- dissociative attachment of a free electron to SnH₂Br (gas phase, products SnHBr⁻ and H): PBE0-D3(BJ)//ωB97X-D3(BJ) (remark: not checked against measurements) thermodynamic threshold (T = 0 K) 0.07 eV
- Ca-doped polar orthorhombic ZrO₂ (Pca2₁) with Ca on 3.12% of cation sites and charge-compensating vacancies on 1.56% of O sites, biaxially strained (-2%) (111) film, single Zr₃₁CaO₆₃ SQS, coherent polarization reversal by exchange of the polar and nonpolar spacer layers: r2SCAN (remark: the same calculation in r2SCAN+rVV10 missed its lab check; real films switch at far lower fields) Ec,int from the path's maximum slope, forward direction 6.9 MV/cm, backward-switching intrinsic Ec, from the steepest gradient of the energy–polarization path 3.9 MV/cm
- gas-phase reaction In(mmp) → In + mmp, mmp: 1-methoxy-2-methyl-2-propoxo: ωB97M-V//PBE0-D3(BJ) (remark: not checked against measurements; spin-orbit coupling is treated only roughly) bond strength as the dissociation enthalpy at T = 298 K 364.3 kJ mol⁻¹, reaction Gibbs free energy at 298 K and 1 bar 326 kJ mol⁻¹, reaction Gibbs free energy at 500 K and 1 bar 298 kJ mol⁻¹, reaction Gibbs free energy at 700 K and 1 bar 270 kJ mol⁻¹
- free-standing HfO₂ slab (parent phase: polar orthorhombic Pca21, orientation: (111), cation layers: 5), polar axis along c, 1 HF adsorbed on each surface per 45 Å² cell: one-shot HSE06 on r²SCAN+rVV10 orbitals and geometries (remark: not checked against measurements) ΔE_bulk of the parent phase relative to the m-phase (P21/c) 71.9 meV per cation
- bare W(110), reaction Mo(NMe2)4 → Mo(NMe2)3* + NMe2* (Mo(NMe2)4 = tetrakis(dimethylamido)molybdenum), 1.13 nm² cell: rev-vdW-DF2//r²SCAN+rVV10 (remark: r2SCAN+rVV10 missed its lab check on barriers; a higher saddle may lie on the way; other bonds change too) apparent activation energy relative to the separated reactants -4.24 eV
- single gas-phase pair of neutral Co and Hf atoms, lowest electronic state found, classical scattering, repulsive part of the potential, vs. center-of-mass energy: scalar-relativistic r²SCAN (remark: not checked against measurements) MTCS at 100 eV 3.82 Å², MTCS at 300 eV 2.56 Å², MTCS at 1000 eV 1.52 Å², MTCS at 3000 eV 0.851 Å²
- wurtzite-structure Al₀.₇₅Sc₀.₂₅N with 6.25% anion-site occupancy by oxygen and 2.08% charge-compensating metal-site vacancies, stress-free, Al₃₅Sc₁₂N₄₅O₃ SQS supercell, one configuration, monodomain: LDA (remark: the same calculation in r2SCAN+rVV10 missed its lab check) piezo coefficient d33 16.1 pm/V, piezo coefficient d31 -5.9 pm/V, piezo coefficient d15 -3.0 pm/V, effective piezoelectric coefficient d33,f of a clamped film along c 9.63 pm/V
- gallium mononitride (GaN) (No. 186), I2 stacking fault on (0001), in-plane biaxial strain of +2% (positive = tensile), periodic array with 51 Å spacing: HSE06 on r²SCAN geometries (remark: not checked against measurements) calculated bandgap narrowing 0.068 eV, valence band maximum relative to that of the perfect crystal 0.016 eV, ΔEc relative to the perfect crystal (positive = higher in energy) -0.052 eV, calculated energy gap Eg of the pristine crystal (no fault) 2.945 eV
- one Cl atom replacing one O atom in a-InGaZnO₄ at a reduced density of 5.24 g/cm³, average over sites: HSE06 (remark: a learned potential made the glass; not checked against measurements; some of its traps are shallow in r2SCAN, and may ionise in a larger cell) (+/-) level's depth below the conduction band minimum -0.46 eV
- the bcc Mo(110) / Al3-terminated C15 Al2La(111) junction, listed from the bottom up, matched at 12:3 surface cells, strained by up to 2.7%, close-packed rows parallel: PBEsol + Landauer transport (remark: the same calculation in r2SCAN missed its lab check on sharp joins of pure metals; an idealized interface) RA 2.54 fΩ m², mean reflection coefficient for electrons arriving from the bottom Mo layer 78.8 %, mean electron reflection probability for incidence from the upper Al₂La 48.2 %, Landauer conductance per unit cross-sectional area 0.2497 ×10¹⁵ S/m²
- Sc-doped polar orthorhombic ZrO₂ (Pca2₁) with Sc on 6.25% of cation sites and charge-compensating vacancies on 1.56% of O sites, one Zr₃₀Sc₂O₆₃ quasi-random supercell as a single-domain (111) film, equibiaxial strain of 0%, Voigt axes set with 1 on the long axis and 3 on the polarization vector counted from the fluorite structure: r2SCAN (remark: not checked against measurements) second-order elastic constant C44 79 GPa, second-order elastic constant C55 76 GPa, second-order elastic constant C66 110 GPa
- Sb in place of one Ta atom 1.2 Å below the Si-terminated TaSi2(10-12) surface, Sb relaxes off the site: RPBE on rescaled rev-vdW-DF2 geometries (remark: the same calculation in rev-vdW-DF2 missed its lab check on pure metals) substitutional incorporation energy (Sb source: gaseous SbH₃ minus 3/2 H₂, Ta sink: crystalline Ta) 0.80 eV